Calculated properties

1. cubic BiCuAg [F-43m, No. 216]: PBEsol+D3(BJ) DOS within ~0.4 eV of EF 0.367 states/eV per atom
2. tetragonal Al6Pt4RhNi [I4/mmm, No. 139]: rev-vdW-DF2 DOS within ~0.4 eV of EF 0.367 states/eV per atom
3. tetragonal VNb2C3 [P4/mmm, No. 123]: HISS DOS within ~0.4 eV of EF 0.349 states/eV per atom
4. orthorhombic Ni6Lu2YCa3 [Cmmm, No. 65]: BEEF-vdW DOS within ~0.4 eV of EF 0.590 states/eV per atom
5. MnZnCo2Se4 [P-42m]: PBEsol+SOC (remark: doubtful: the cells may be in different spin or electronic states, so their differences needn't come from the stated change) DOS within ~0.4 eV of EF 1.181 states/eV per atom, maximum local spin moment 3.468 μ_B
6. Ba2Ga3Si [P6/mmm], -3% biaxial strain in the (11-20) plane: GGA-PBEsol DOS within ~0.4 eV of EF 0.521 states/eV per atom, total energy per atom referenced to zero strain 16.75 meV/atom, average in-plane stress (σxx + σyy)/2 (tensile > 0) -3.514 GPa
7. tetragonal CoFeZrSc [P4mm, No. 99]: AM05 DOS within ~0.4 eV of EF 0.589 states/eV per atom
8. cubic PdAuSb [P213, No. 198]: r²SCAN (remark: doubtful) DOS within ~0.4 eV of EF 0.401 states/eV per atom
9. Pt3SiGe [Cmcm]: WC DOS within ~0.4 eV of EF 0.373 states/eV per atom
10. tetragonal Ag2Ca3Ba [P4mm, No. 99]: GGA-PBEsol DOS within ~0.4 eV of EF 0.866 states/eV per atom, highest Γ-point phonon frequency of the simulation cell 178.7 cm^-1
11. cubic barium nickel trioxide [Pm-3m, No. 221]: PBEsol+U DOS within ~0.4 eV of EF 0.598 states/eV per atom, maximum local spin moment 1.319 μ_B
12. hexagonal Hf5Sc [P-62m, No. 189]: HSE06 DOS within ~0.4 eV of EF 0.534 states/eV per atom, highest Γ-point phonon frequency of the simulation cell 219.5 cm^-1
13. monoclinic TiSnTe4 [P2/m, No. 10]: rVV10 DOS within ~0.4 eV of EF 0.681 states/eV per atom, highest Γ-point phonon frequency of the simulation cell 221.1 cm^-1
14. Hf3TiSe5Te3 [P3m1]: MS2 DOS within ~0.4 eV of EF 0.281 states/eV per atom
15. Re2S2TeSe [Imm2]: WC DOS within ~0.4 eV of EF 0.208 states/eV per atom, alloy formation enthalpy from the F-43m parent compounds ReSTe and ReSSe 12.83 meV/atom
16. rock-salt HfC [Fm-3m]: WC DOS within ~0.4 eV of EF 0.145 states/eV per atom
17. tetragonal BiSn2In2Sb [P-4m2, No. 115]: HSE06 DOS within ~0.4 eV of EF 0.400 states/eV per atom
18. orthorhombic SnAuZr5Hf [Pmm2, No. 25]: LDA DOS within ~0.4 eV of EF 0.872 states/eV per atom
19. tetragonal NbTiS [P4/nmm, No. 129]: vdW-DF3-opt2 DOS within ~0.4 eV of EF 0.650 states/eV per atom
20. AuAg [Pmma]: HSE12 DOS within ~0.4 eV of EF 0.201 states/eV per atom
21. rhombohedral lead monosulfide [R-3m, No. 166], lattice fixed to that of HgS: r2SCAN+rVV10 DOS within ~0.4 eV of EF 0.033 states/eV per atom, highest Γ-point phonon frequency of the simulation cell 261.5 cm^-1
22. tetragonal In3AlMg2Y6 [I4mm, No. 107], lattice fixed to that of Y6Zn2AlIn3: r2SCAN+SOC DOS within ~0.4 eV of EF 0.568 states/eV per atom
23. triclinic nickel trialuminide [P-1, No. 2]: r²SCAN DOS within ~0.4 eV of EF 0.438 states/eV per atom
24. orthorhombic BiTa5 [Cmmm, No. 65]: LDA DOS within ~0.4 eV of EF 0.762 states/eV per atom
25. tetragonal In3Co2Mn [P4/mmm, No. 123]: HSEsol DOS within ~0.4 eV of EF 0.402 states/eV per atom, spin polarization P close to the Fermi level -39.97 %, maximum local spin moment 4.359 μ_B
26. trigonal FeSc5S6 [P-31m, No. 162]: PBEsol+SOC (remark: not the ground state) DOS within ~0.4 eV of EF 0.566 states/eV per atom, maximum local spin moment 2.447 μ_B, maximum absolute site-resolved orbital moment m_orb 0.105 μ_B
27. HfTa2Nb3C6 [P4/mmm]: optPBE-vdW DOS within ~0.4 eV of EF 0.350 states/eV per atom
28. orthorhombic Zn3Cu2Mg [Cmmm, No. 65]: LDA DOS within ~0.4 eV of EF 0.274 states/eV per atom
29. orthorhombic AlAgNi2 [Fmmm, No. 69]: r²SCAN DOS within ~0.4 eV of EF 0.412 states/eV per atom, highest Γ-point phonon frequency of the simulation cell 306.6 cm^-1
30. cubic Al8Pt3Hg [Pm-3m, No. 221]: r²SCAN (remark: doubtful) DOS within ~0.4 eV of EF 0.386 states/eV per atom
31. Hf2ScCu3Al6 [C2/m]: WC DOS within ~0.4 eV of EF 0.407 states/eV per atom
32. Pt5Ag4 [I4/mmm]: GGA-PBEsol DOS within ~0.4 eV of EF 0.774 states/eV per atom, highest Γ-point phonon frequency of the simulation cell 188.7 cm^-1